DFT results

tetragonal Ce<sub>4</sub>NaS<sub>5</sub> in #87 / r2SCAN / Fermi-level DOS projected onto Ce 5d orbitals (per eV per Ce atom): 0.74 / Fermi-level DOS projected onto Ce 4f orbitals (per eV per Ce atom): 0.55 / Fermi-level DOS projected onto S 3p orbitals (per eV per S atom): 0.036
trigonal HoCaKBr<sub>6</sub> in #163 / r²SCAN+rVV10 / potassium electric field gradient (V<sub>zz</sub>): 0.034 ×10²¹ V/m² / potassium electric field gradient (EFG) asymmetry parameter: 0.00 / magnitude of C<sub>Q</sub>(K): 0.050 MHz / highest-frequency K NQR line: 0.025 MHz / calcium electric field gradient (V<sub>zz</sub>): 0.23 ×10²¹ V/m² / calcium electric field gradient (EFG) asymmetry parameter: 0.00
trigonal AlCaNaCl<sub>6</sub> in #149 / r²SCAN+rVV10 / m<sub>h</sub> (∥ ab): 32 m_e / effective hole mass along the crystallographic c axis: 1.6 m_e
NiTi4S8 in C2/m / HSE06 / computed band gap E<sub>g</sub>: 0.00 eV
P4ON6 in Pnnm / r2SCAN / effective hole mass along the crystallographic c axis: 1.3 m_e / hole effective mass along the a axis: 5.9 m_e / b-axis hole mass m<sub>h</sub>,b: 15 m_e
orthorhombic Al<sub>2</sub>GaPd<sub>5</sub> in #55 / r2SCAN / g(E<sub>F</sub>): 0.38 per eV per atom
orthorhombic Pd<sub>2</sub>RuSc<sub>3</sub>Ge<sub>3</sub> in #38 / r2SCAN / mean Bader effective charge Q<sub>B</sub> of Sc: 1.60 e / mean Bader effective charge Q<sub>B</sub> of Ru: -0.77 e / mean Bader effective charge Q<sub>B</sub> of Pd: -0.82 e / mean Bader effective charge Q<sub>B</sub> of Ge: -0.79 e
monoclinic Pr<sub>3</sub>Si<sub>2</sub>O<sub>7</sub>Cl<sub>3</sub> in #4 / r2SCAN / electron effective mass m<sub>e</sub>* along the b direction: 0.71 m_e / conduction-band effective mass at 5° from the a axis: 2.7 m_e / m<sub>e</sub>* (5° from c*): 4.8 m_e
monoclinic VMg<sub>2</sub>N<sub>3</sub> in #15 / r²SCAN shifted to the HSE06 gap / computed energy difference ΔE (absorption onset minus band gap): 0.41 eV / photon energy at which the direct absorption coefficient reaches 10 μm⁻¹: 2.29 eV / ideal solar conversion efficiency of a 0.5 micron thick PV cell without phonon-assisted absorption: 19.2 %
hexagonal Ga<sub>2</sub>Mo<sub>2</sub>C in #194 / r2SCAN (remark: metallic, and in good metals electrons carry most of the heat) / electronic heat conductivity λ<sub>e</sub> at room temperature by the Wiedemann–Franz–Lorenz law: 27 W/mK / ratio of bulk modulus to shear modulus: 1.77 / longitudinal elastic wave velocity (v<sub>l</sub>): 6.08 km/s / transverse acoustic velocity: 3.45 km/s / average acoustic velocity: 3.84 km/s / Debye temperature: 469 K / amorphous limit of the lattice thermal conductivity: 1.2 W/mK
C7H6O2 in P21/c / r²SCAN+rVV10 / hole effective mass at 3° from [101]: 8.6 m_e / effective hole mass m<sub>h</sub> parallel to [10−1]: 16 m_e
hexagonal Cu<sub>2</sub>LaSi in #194 / r2SCAN / real dielectric function ε<sub>1</sub>(633 nm): -0.24 / optical dielectric constant (imaginary part, 633 nm): 14
Nb2InC in R-3m / r2SCAN / worst-axis resistivity scaling figure of merit ρ<sub>0</sub> × λ: 14.0 ×10⁻¹⁶ Ω m²
hexagonal PuGdH<sub>2</sub>I<sub>4</sub> in #187 / r²SCAN+rVV10 / n-type DOS effective mass: 5.5 m_e / conduction-band effective DOS at room temperature: 3.3e+20 cm^-3 / E(next same-spin CB) − E(lowest CB): 0.13 eV / m<sub>h</sub>* (DOS): 19 m_e / effective density of states for holes at room temperature: 2.1e+21 cm^-3 / splitting between the top valence band and the next same-spin band: 0.14 eV
EuBe2P2 in P-3m1 / HSE06 / computed band gap E<sub>g</sub>: 0.00 eV
tetragonal Ga<sub>4</sub>CuPt in #123 / r2SCAN / mean atoms-in-molecules (AIM) basin volume for Pt: 23.4 Å³ / mean atoms-in-molecules (AIM) basin volume for Cu: 15.3 Å³ / mean atoms-in-molecules (AIM) basin volume for Ga: 15.4 Å³